Simulation summary

| Crystal | Symmetry | System | Method | Remark | Lattice thermal conductivity along the a axis within a single 100 nm grain [W/mK] | Single-grain lattice thermal conductivity κ_l (b axis, 100 nm grain) [W/mK] | Lattice thermal conductivity along the c axis within a single 100 nm grain [W/mK] |
|---|---|---|---|---|---|---|---|
| In₂SnSe | I4̄2d | at 600 K | r2SCAN+rVV10 | - | 1.2 | 1.2 | 1.1 |
| La₃ScO₆ | R3̄ | at 600 K | r²SCAN | - | 2.3 | 2.3 | 1.9 |
| SrNiC₂ | Amm2 | at 600 K | r²SCAN | - | 3.6 | 5.8 | 6.2 |
| Zn₂PdF₆ | P3̄1m | at 300 K | r²SCAN | - | 4.6 | 4.6 | 3.9 |
| ZnMn3O7 | R-3 | at 300 K | r2SCAN+U | - | 14 | 14 | 3.5 |
| Ba4Ir3NbO12 | R-3m | at 600 K | r²SCAN | - | 1.9 | 1.9 | 2.6 |
| Ca₅MgS₆ | C2/m | at 300 K | r²SCAN | - | 5.7 | 5.2 | 5.6 |
| Ba₃LaInO₆ | R3̄c | at 600 K | r²SCAN | - | 1.3 | 1.3 | 2.3 |
| ErNbO₄ | C2/c | at 300 K | r²SCAN | - | 4.0 | 3.1 | 4.1 |
| CrPSe3S | C2/m | at 600 K | r2SCAN+rVV10 | - | 2.4 | 1.6 | 0.39 |
| Nd₂HfS₅ | Pnma | at 600 K | r²SCAN | - | 1.0 | 1.6 | 1.4 |
| K₂PtAs₂ | Cmcm | at 300 K | r2SCAN+rVV10 | - | 0.49 | 0.42 | 0.65 |
| MgSiF₆ | R3̄ | at 600 K | r²SCAN | - | 2.7 | 2.7 | 3.4 |
| BaCu₂V₂O₈ | I4̄2d | at 600 K | r²SCAN | - | 0.97 | 0.97 | 1.7 |
| Bi₅CuS₈ | C2 | at 300 K | r²SCAN | - | 0.86 | 1.5 | 0.65 |
| monoclinic Ga₂S₃ | - | at 300 K | r²SCAN | - | 4.9 | 3.8 | 5.2 |
| SmZnPO | R3̄m | at 600 K | r²SCAN | - | 3.5 | 3.5 | 1.7 |
| InB₅O₈(OH)₂ | C2 | at 300 K | r²SCAN | - | 9.1 | 9.2 | 7.3 |
| La₃AgSiS₇ | P6₃ | at 300 K | r²SCAN | - | 1.1 | 1.1 | 2.8 |
| CaMn₈S₁₆ | P3̄m1 | at 300 K | r2SCAN+rVV10 | metallic, and in good metals electrons carry most of the heat; the lattice part leaves out scattering by electrons, so may be too high | 6.9 | 6.9 | 1.0 |
| Cd₂SnAs₄ | Pnma | at 600 K | r2SCAN+rVV10 | - | 0.65 | 1.1 | 0.83 |
| double perovskite Nd₂CoMnO₆ | - | at 600 K | r2SCAN+U | - | 2.5 | 2.1 | 2.6 |
| CuP₂ | P2₁/c | at 300 K | r²SCAN | - | 1.9 | 1.8 | 2.0 |
| BaZrSi₂O₇ | P2₁/c | at 600 K | r²SCAN | - | 1.7 | 1.4 | 1.6 |
| YMgScS4 | Imma | at 300 K | r²SCAN | - | 4.0 | 4.7 | 4.0 |
| Sr₂PtTiO₆ | P2₁/c | at 600 K | r²SCAN | - | 2.1 | 2.1 | 1.9 |
| Rb2PbO3 | Cmc21 | at 300 K | r²SCAN | - | 0.76 | 0.76 | 1.5 |
| Cu₂ZnGeSe₂S₂ | Fmm2 | at 300 K | r²SCAN | - | 3.1 | 3.2 | 2.3 |
| NaAlW₂O₈ | C2/c | at 300 K | r²SCAN | - | 2.3 | 1.6 | 0.99 |
| Lu₆IrO₁₂ | R3̄ | at 300 K | r²SCAN | - | 2.5 | 2.5 | 3.3 |
| NdSeF | P4/nmm | at 600 K | r²SCAN | - | 2.0 | 2.0 | 1.6 |
| TaO₂ | I4₁/a | at 300 K | r²SCAN | - | 4.1 | 4.1 | 5.2 |